Computed values

According to r²SCAN+rVV10, WOBr4 [I4] has a density-of-states mass of the electrons of 1.49 mₑ, an electron mass in the lightest direction of 0.92 mₑ, an electron mass in the heaviest direction of 5.74 mₑ, an electrons' distance to the next band at their edge of 0.65 eV, a density-of-states mass of the holes of 7.71 mₑ and a hole mass in the lightest direction of 2.18 mₑ.

At the r²SCAN level, CaCdSi2O6 [#15] shows a density-of-states mass of the electrons of 0.44 mₑ, an electron mass in the lightest direction of 0.43 mₑ, an electron mass in the heaviest direction of 0.47 mₑ, an electrons' distance to the next band at their edge of 2.84 eV, a density-of-states mass of the holes of 4.26 mₑ and a hole mass in the lightest direction of 1.90 mₑ.

At the r²SCAN level, LiSbO3 [#52] shows a density-of-states mass of the electrons of 0.44 mₑ, an electron mass in the lightest direction of 0.39 mₑ, an electron mass in the heaviest direction of 0.56 mₑ, an electrons' distance to the next band at their edge of 2.16 eV, a density-of-states mass of the holes of 3.43 mₑ and a hole mass in the lightest direction of 1.23 mₑ.

According to r²SCAN+rVV10, Li3CuCl4 [I4/mmm] has a density-of-states mass of the electrons of 0.58 mₑ, an electron mass in the lightest direction of 0.43 mₑ, an electron mass in the heaviest direction of 1.18 mₑ, an electrons' distance to the next band at their edge of 2.48 eV, a density-of-states mass of the holes of 3.04 mₑ and a hole mass in the lightest direction of 0.65 mₑ.

At the r²SCAN+rVV10 level, chalcopyrite LiInTe2 shows a density-of-states mass of the electrons of 0.26 mₑ, an electron mass in the lightest direction of 0.26 mₑ, an electron mass in the heaviest direction of 0.32 mₑ, an electrons' distance to the next band at their edge of 0.75 eV, a density-of-states mass of the holes of 0.87 mₑ and a hole mass in the lightest direction of 0.66 mₑ.

At the r²SCAN+rVV10 level, MnGeTe2 [#6] shows a density-of-states mass of the electrons of 0.21 mₑ, an electron mass in the lightest direction of 0.16 mₑ, an electron mass in the heaviest direction of 0.25 mₑ, an electrons' distance to the next band at their edge of 0.50 eV, a density-of-states mass of the holes of 0.12 mₑ and a hole mass in the lightest direction of 0.08 mₑ.

According to r²SCAN+rVV10, BiAlS3 [#40] has a density-of-states mass of the electrons of 0.58 mₑ, an electron mass in the lightest direction of 0.31 mₑ, an electron mass in the heaviest direction of 1.03 mₑ, an electrons' distance to the next band at their edge of 0.60 eV, a density-of-states mass of the holes of 2.37 mₑ and a hole mass in the lightest direction of 0.64 mₑ.

At the r²SCAN+rVV10 level, ZrCoBi [F-43m] shows a density-of-states mass of the electrons of 3.76 mₑ, an electron mass in the lightest direction of 1.37 mₑ, an electron mass in the heaviest direction of 1.37 mₑ, an electrons' distance to the next band at their edge of 0.95 eV, a density-of-states mass of the holes of 5.37 mₑ and a hole mass in the lightest direction of 1.26 mₑ.

According to r²SCAN+rVV10, CaIn2Te3I2 [#156] has a density-of-states mass of the electrons of 1.91 mₑ, an electron mass in the lightest direction of 0.41 mₑ, an electron mass in the heaviest direction of 6.94 mₑ, an electrons' distance to the next band at their edge of 0.38 eV, a density-of-states mass of the holes of 4.27 mₑ and a hole mass in the lightest direction of 0.43 mₑ.

At the r²SCAN+rVV10 level, SrMn2P2 [#164] shows a density-of-states mass of the electrons of 2.34 mₑ, an electron mass in the lightest direction of 0.87 mₑ, an electron mass in the heaviest direction of 0.88 mₑ, an electrons' distance to the next band at their edge of 1.23 eV, a density-of-states mass of the holes of 0.97 mₑ and a hole mass in the lightest direction of 0.37 mₑ.

At the r²SCAN level, Ni2Cr2S5 [#12] shows a density-of-states mass of the electrons of 6.09 mₑ, an electron mass in the lightest direction of 0.93 mₑ, an electron mass in the heaviest direction of 20.6 mₑ, an electrons' distance to the next band at their edge of 0.15 eV, a density-of-states mass of the holes of 1.20 mₑ and a hole mass in the lightest direction of 0.83 mₑ.

At the r²SCAN+U+rVV10 level, Rb2MnCl6 [#225] shows a density-of-states mass of the electrons of 1.36 mₑ, an electrons' least distance to the next band, among the states near their edge of 0.29 eV, an electron mass in the lightest direction of 1.28 mₑ, an electron mass in the heaviest direction of 1.28 mₑ, an electrons' distance to the next band at their edge of 0.40 eV and a density-of-states mass of the holes of 7.11 mₑ.

According to r²SCAN, Na2MoSe4 [I-42m] has a density-of-states mass of the electrons of 0.56 mₑ, an electron mass in the lightest direction of 0.38 mₑ, an electron mass in the heaviest direction of 0.79 mₑ, an electrons' distance to the next band at their edge of 0.29 eV, a density-of-states mass of the holes of 1.45 mₑ and a hole mass in the lightest direction of 0.86 mₑ.

At the r²SCAN+rVV10 level, Cd8Te7Cl2 [#8] shows a density-of-states mass of the electrons of 0.16 mₑ, an electron mass in the lightest direction of 0.16 mₑ, an electron mass in the heaviest direction of 0.18 mₑ, an electrons' distance to the next band at their edge of 0.99 eV, a density-of-states mass of the holes of 1.17 mₑ and a hole mass in the lightest direction of 0.31 mₑ.

At the r²SCAN+rVV10 level, Cs2AuScI6 [#123] shows a density-of-states mass of the electrons of 0.26 mₑ, an electron mass in the lightest direction of 0.25 mₑ, an electron mass in the heaviest direction of 0.30 mₑ, an electrons' distance to the next band at their edge of 0.88 eV, a density-of-states mass of the holes of 1.23 mₑ and a hole mass in the lightest direction of 0.56 mₑ.

At the r²SCAN+rVV10 level, GaGeSe [P63mc] shows a density-of-states mass of the electrons of 0.11 mₑ, an electron mass in the lightest direction of 0.10 mₑ, an electron mass in the heaviest direction of 0.13 mₑ, an electrons' distance to the next band at their edge of 0.67 eV, a density-of-states mass of the holes of 1.06 mₑ and a hole mass in the lightest direction of 0.34 mₑ.

At the r²SCAN+rVV10 level, In2Te2S [#9] shows a density-of-states mass of the electrons of 0.18 mₑ, an electron mass in the lightest direction of 0.18 mₑ, an electron mass in the heaviest direction of 0.20 mₑ, an electrons' distance to the next band at their edge of 0.19 eV, a density-of-states mass of the holes of 1.10 mₑ and a hole mass in the lightest direction of 0.33 mₑ.

At the r²SCAN+rVV10 level, CaMnCdP2 [#11] shows a density-of-states mass of the electrons of 2.25 mₑ, an electron mass in the lightest direction of 0.44 mₑ, an electron mass in the heaviest direction of 2.55 mₑ, an electrons' distance to the next band at their edge of 0.02 eV, a density-of-states mass of the holes of 0.73 mₑ and a hole mass in the lightest direction of 0.20 mₑ.

According to r²SCAN, SrMg4Sb2Te2 [P-3m1] has a density-of-states mass of the electrons of 1.10 mₑ, an electron mass in the lightest direction in r2SCAN of 0.28 mₑ, an electron mass in the heaviest direction in r2SCAN of 1.11 mₑ, an electrons' distance to the next band at their edge of 0.31 eV, a density-of-states mass of the holes of 2.17 mₑ and a hole mass in the lightest direction of 0.70 mₑ.

According to r²SCAN, Dion–Jacobson RbCa2Ta3O10 has a density-of-states mass of the electrons of 0.88 mₑ, an electron mass in the lightest direction of 0.30 mₑ, an electrons' distance to the next band at their edge of 0.27 eV, a density-of-states mass of the holes of 9.71 mₑ, a hole mass in the lightest direction of 2.28 mₑ and a holes' distance to the next band at their edge of 0.00 eV.

According to r²SCAN+D4, 1T-ZrS2 has a density-of-states mass of the electrons of 2.17 mₑ, an electrons' least distance to the next band, among the states near their edge of 2.11 eV, an electron mass in the lightest direction of 0.56 mₑ, an electron mass in the heaviest direction of 2.16 mₑ, an electrons' distance to the next band at their edge of 2.31 eV and a density-of-states mass of the holes of 3.28 mₑ.

At the r²SCAN+rVV10 level, NaSeH [#160] shows a density-of-states mass of the electrons of 0.29 mₑ, an electron mass in the lightest direction of 0.27 mₑ, an electron mass in the heaviest direction of 0.35 mₑ, an electrons' distance to the next band at their edge of 3.67 eV, a density-of-states mass of the holes of 5.00 mₑ and a hole mass in the lightest direction of 0.90 mₑ.

According to r²SCAN, TlTaS3 [#62] has a density-of-states mass of the electrons of 2.06 mₑ, an electron mass in the lightest direction of 0.35 mₑ, an electron mass in the heaviest direction of 4.05 mₑ, an electrons' distance to the next band at their edge of 0.11 eV, a density-of-states mass of the holes of 1.62 mₑ and a hole mass in the lightest direction of 1.18 mₑ.

According to r²SCAN+D4, HfSeS2 [#6] has a density-of-states mass of the electrons of 1.13 mₑ, an electrons' least distance to the next band, among the states near their edge of 0.78 eV, an electron mass in the lightest direction of 0.10 mₑ, an electron mass in the heaviest direction of 10.03 mₑ, an electrons' distance to the next band at their edge of 0.89 eV and a density-of-states mass of the holes of 3.94 mₑ.

According to r²SCAN+rVV10, AuCrSeS [#160] has a density-of-states mass of the electrons of 2.09 mₑ, an electron mass in the lightest direction of 0.53 mₑ, an electron mass in the heaviest direction of 0.72 mₑ, an electrons' distance to the next band at their edge of 0.82 eV, a density-of-states mass of the holes of 0.91 mₑ and a hole mass in the lightest direction of 0.50 mₑ.

According to r²SCAN, wulfenite (PbMoO4) [#88] has a density-of-states mass of the electrons of 4.66 mₑ, an electron mass in the lightest direction of 0.80 mₑ, an electron mass in the heaviest direction of 18.16 mₑ, an electrons' distance to the next band at their edge of 0.63 eV, a density-of-states mass of the holes of 4.59 mₑ and a hole mass in the lightest direction of 1.22 mₑ.

According to r²SCAN+D4, NbSe2Cl2 [C2/m] has a density-of-states mass of the electrons of 5.59 mₑ, an electrons' least distance to the next band, among the states near their edge of 0.76 eV, an electron mass in the lightest direction of 0.26 mₑ, an electron mass in the heaviest direction of 15.82 mₑ, an electrons' distance to the next band at their edge of 0.95 eV and a density-of-states mass of the holes of 3.03 mₑ.

According to r²SCAN, LiCaSb [Pnma] has a density-of-states mass of the electrons of 1.03 mₑ, an electron mass in the lightest direction of 0.28 mₑ, an electron mass in the heaviest direction of 1.10 mₑ, an electrons' distance to the next band at their edge of 0.58 eV, a density-of-states mass of the holes of 0.36 mₑ and a hole mass in the lightest direction of 0.16 mₑ.

At the r²SCAN+rVV10 level, BaAg2Te2 [P-3m1] shows a density-of-states mass of the electrons of 0.15 mₑ, an electron mass in the lightest direction of 0.15 mₑ, an electron mass in the heaviest direction of 0.19 mₑ, an electrons' distance to the next band at their edge of 0.38 eV, a density-of-states mass of the holes of 0.80 mₑ and a hole mass in the lightest direction of 0.34 mₑ.

At the r²SCAN level, Tl3AsO4 [#173] shows a density-of-states mass of the electrons of 0.41 mₑ, an electron mass in the lightest direction of 0.38 mₑ, an electron mass in the heaviest direction of 0.49 mₑ, an electrons' distance to the next band at their edge of 0.94 eV, a density-of-states mass of the holes of 4.99 mₑ and a hole mass in the lightest direction of 1.25 mₑ.

At the r²SCAN level, Zn2TaN3 [Cmc21] shows a density-of-states mass of the electrons of 0.87 mₑ, an electron mass in the lightest direction of 0.46 mₑ, an electron mass in the heaviest direction of 1.28 mₑ, an electrons' distance to the next band at their edge of 0.96 eV, a density-of-states mass of the holes of 2.92 mₑ and a hole mass in the lightest direction of 1.09 mₑ.

According to r²SCAN, Pb2GaNbO6 [#146] has a density-of-states mass of the electrons of 0.78 mₑ, an electron mass in the lightest direction of 0.69 mₑ, an electron mass in the heaviest direction of 1.29 mₑ, an electrons' distance to the next band at their edge of 0.75 eV, a density-of-states mass of the holes of 1.64 mₑ and a hole mass in the lightest direction of 0.66 mₑ.